First-principles data

Compound	Symmetry	System	Theory	Result
lithium cobalt silicate	Pna2_1	-	r²SCAN+U and HSE06	largest shear thickness coupling k2 9.1 %; largest clamped film e31f 0.72 C/m²; largest harvesting figure 8.1 GPa
hexagonal praseodymium hydroxide	-	holes	DFT-HSE06	highest power factor over relaxation time (300 K) 5.0 ×10¹⁰ W/(m K² s); highest power factor over relaxation time (600 K) 16 ×10¹⁰ W/(m K² s); highest power factor over relaxation time (900 K) 26 ×10¹⁰ W/(m K² s)
OZr3	P6_322	600 K	DFT-r2SCAN	median free path (heat carriers) 16 nm; median speed (heat carriers) 2.5 km/s; median lifetime (heat carriers) 7.6 ps
B14Cl2Li10O25	F23	electrons	r²SCAN with spin–orbit coupling	Seebeck coefficient at 600 K (doping 1e+18 per cm³) -631 μV/K; Seebeck coefficient at 600 K (doping 1e+19 per cm³) -433 μV/K; Seebeck coefficient at 600 K (doping 1e+20 per cm³) -237 μV/K; Seebeck coefficient at 600 K (doping 1e+21 per cm³) -44 μV/K
Y2Cu2O2TeS	P4mm	-	DFT-r2SCAN	rms displacement at 298 K (Y, c) 0.082 Å; rms displacement at 298 K (Y, perpendicular to c) 0.074 Å; rms displacement at 298 K (Cu, c) 0.133 Å; rms displacement at 298 K (Cu, perpendicular to c) 0.144 Å; rms displacement at 298 K (O, c) 0.092 Å; rms displacement at 298 K (O, perpendicular to c) 0.074 Å
P2Se6Sn	R3	-	r²SCAN+rVV10 and r²SCAN	strongest infrared line 432 cm-1; strongest infrared line's intensity 1052 km/mol; total infrared intensity 2007 km/mol; highest polar longitudinal frequency 465 cm-1
bismuth diselenide	C2/m	-	r²SCAN and r²SCAN+rVV10	static dielectric constant 53.7
BeF3Rb	P2_12_12_1	-	DFT-r2SCAN	vibrational free energy (50 K) 61 meV/atom; vibrational free energy (100 K) 57 meV/atom; vibrational free energy (200 K) 41 meV/atom; vibrational free energy (298 K) 16 meV/atom; vibrational free energy (600 K) -96 meV/atom; vibrational free energy (1000 K) -299 meV/atom